Q: What does GGA-PBEsol give for Zn2SeTe [R3m] (R3m order with 12% unlike pairs)?
A: The relative energy taking the R3m atomic ordering with 25% unlike-species pairs as zero is -0.709 meV per atom.

Task: estimate the HSE result for RhCo4Ga5 [P4/mmm] (+1% uniaxial strain along [001], other dimensions held).
Answer: calculated band gap Eg 0.00 eV

Q: What does SOGGA11-X give for triclinic CsAuS₂O₈ [P1̄]?
A: The calculated band gap Eg is 5.83 eV.

Q: What does GGA-PBEsol give for tetragonal TaRu [P4/mmm] (+0.5% isotropic strain within the (100) plane)?
A: The R at 589 nm is 50.78 %, the refractive index at 589 nm is 3.968, the k (589 nm) is 2.751, the refractive index at 193 nm is 1.234 and the k (193 nm) is 2.906.

Task: estimate the r²SCAN result for FeRu3Al12 [Amm2] (-2.25% biaxial strain in the (001) plane).
Answer: lattice parameter a 6.324 Å, length of lattice vector b 8.892 Å, cell length c 9.217 Å, ρ_calc 4.375 g/cm^3, average distance from each atom to its closest neighbor 2.387 Å and shortest bond length from Al to its first coordination sphere 2.341 Å

Task: estimate the LDA result for U2PN2 [P-3m1].
Answer: magnetic moment 0.19 μ_B/atom

Task: estimate the LDA result for MnPd4CuGa2 [P4/mmm].
Answer: magnetic moment 0.00 μ_B/atom

Task: estimate the rSCAN result for orthorhombic NiAg [Pmma] (remark: doubtful: it includes the strain energy of another functional's geometry).
Answer: E_f 0.33 eV atom⁻¹

Q: What does GGA-PBEsol give for Pt2PdNi4 [R3m] (spins ferromagnetic)?
A: The density of states within about 0.4 eV of the Fermi energy is 1.477 states/eV per atom, the spin polarisation near the Fermi level is -54.49 % and the largest atomic spin magnetic moment is 0.815 μB.

Q: What does GGA-PBEsol give for tetragonal Ge₇Si [P4̄m2] (+1% [100] uniaxial strain)?
A: The E(ε) − E(0) is 0.852 meV per atom and the σ_uniaxial (tensile > 0) is 1.246 GPa.

Task: estimate the HSE06+BSE result for monoclinic AgAuBr₄ [C2/m].
Answer: median of the energy distribution of optical transitions 1.634 eV

Task: estimate the GGA-PBEsol result for Rh4NiCu5 [P3m1].
Answer: spin polarisation near the Fermi level -13.42 % and largest atomic spin magnetic moment 0.641 μB

Task: estimate the rVV10 result for monoclinic C₂H₁₂Ga₂N₂ [P2₁/c].
Answer: lowest optical-branch frequency at the BZ center (negative for an imaginary mode) 38.48 cm-1

Task: estimate the SevenNet-l3i5 (machine-learned potential) result for TaCo2Ni [I-4m2] (+4.5% shear strain between [100] and [001]).
Answer: E(ε) − E(0) 6.424 meV per atom and τ_shear 3.754 GPa

Task: estimate the HSEsol result for tetragonal CSe₂ [P4₂/mnm].
Answer: calculated band gap Eg 3.14 eV

Q: What does r²SCAN give for tetragonal NaLiTlPO₄ [I4̄]?
A: The E_f is -2.21 eV atom⁻¹.